When rocksalt zirconium nitride (Fm-3m) is calculated with GGA-PBE, the density of states within about 0.2 eV of the Fermi level is 0.340 states/eV per atom and the mean Fermi velocity is 10.06 10⁵ m/s.

We ran r²SCAN on C15 LaAl₂ and found that its density of states within about 0.2 eV of the Fermi level is 0.582 states/eV per atom.

When MoReS3Se (P3m1) (+3% uniaxial strain along [1-100], other dimensions held) is calculated with PBE+D3(BJ), the density of states within about 0.2 eV of the Fermi level is 0.495 states/eV per atom, the energy relative to the unstrained cell is 8.266 meV/atom and the uniaxial stress, positive in tension is 4.721 GPa.

When VSSe (P-6m2) is calculated with r²SCAN, the density of states within about 0.2 eV of the Fermi level is 0.238 states/eV per atom, the spin polarisation near the Fermi level is -28.82 % and the largest spin moment on one atom is 0.988 μB.

When In2B2PSb3 (P3m1) is calculated with PBE+D3(BJ), the density of states within about 0.2 eV of the Fermi level is 0.190 states/eV per atom.

We ran LDA on AuO2 (Fmmm) (-1.5% biaxial strain in the (001) plane) and found that its density of states within about 0.2 eV of the Fermi level is 0.877 states/eV per atom, its mean Fermi velocity is 2.311 10⁵ m/s, its energy relative to the unstrained cell is 4.078 meV/atom and its mean in-plane stress, positive in tension is -3.225 GPa.

We ran GGA-PBE on tetragonal CuNiCo (I4mm) (+1% uniaxial deformation along [110]) and found that its density of states within about 0.2 eV of the Fermi level is 0.850 states/eV per atom, its mean Fermi velocity is 3.276 10⁵ m/s, its spin polarisation near the Fermi level is -64.52 % and its largest spin moment on one atom is 1.672 μB.

When B82 InNi₂ (pressurized to 8 GPa) is calculated with BLYP (remark: doubtful: the average over energy may be far from the value at the Fermi level itself, and can even change the other way), the density of states within about 0.2 eV of the Fermi level is 0.600 states/eV per atom.

We ran GGA-PBEsol on Pb2ZrTaO6 (P4/mmm) and found that its density of states within about 0.2 eV of the Fermi level is 0.324 states/eV per atom.

When cubic InAuLu₆ (Pm-3) is calculated with LAK, the density of states within about 0.2 eV of the Fermi level is 0.827 states/eV per atom.

When PtPdNi2Ge4 (Pm) (+2% biaxial strain in the (001) plane) is calculated with rSCAN, the density of states within about 0.2 eV of the Fermi level is 0.254 states/eV per atom.

When cubic WMnBaSiO₆ (F-43m) is calculated with GGA-PBEsol, the density of states within about 0.2 eV of the Fermi level is 0.435 states/eV per atom, the spin polarisation near the Fermi level is 8.22 % and the largest spin moment on one atom is 3.727 μB.

We ran LDA on L12 MnNi3 (Pm-3m) and found that its density of states within about 0.2 eV of the Fermi level is 1.345 states/eV per atom, its spin polarisation near the Fermi level is 17.09 % and its largest spin moment on one atom is 2.936 μB. Measurements on MnNi3 (Pm-3m) find an ordered moment of 3.2 μB (for Mn, ordered alloy).

When orthorhombic NiCoFeMn (Amm2) (in the MnFeCoPd lattice) is calculated with GGA-PBE, the density of states within about 0.2 eV of the Fermi level is 0.983 states/eV per atom, the spin polarisation near the Fermi level is -63.48 % and the largest spin moment on one atom is 3.421 μB.

We ran PW91 on cubic palladium monosilicide (PdSi) (F-43m) and found that its density of states within about 0.2 eV of the Fermi level is 0.446 states/eV per atom, its mean Fermi velocity is 9.562 10⁵ m/s and its energy relative to the P213 structure is 363.8 meV/atom.

When Ge2PbC3 (P3m1) (-2.25% uniaxial strain along [0001], other dimensions held) is calculated with TPSS, the density of states within about 0.2 eV of the Fermi level is 0.134 states/eV per atom.